Computed values

BN, N recoil, hexagonal BN structure, bonded to 3 B, 192-atom cell at 0 K, at r2SCAN+rVV10's lattice, kicked about 3° off [0001], 88° from pointing at a bonded neighbour, on a line that passes 0.2 Å from the B atom 3.2 Å ahead by r2SCAN molecular dynamics => maximum kinetic energy of any atom other than the PKA at a recoil energy of 32.6 eV 10.0 eV, maximum kinetic energy of any atom other than the PKA at a recoil energy of 35.7 eV 12.4 eV